First-principles data

Formula	Space group	Functional	Atomic volume [Å^3/atom]
BaCuO₂	P3₁21	r2SCAN	16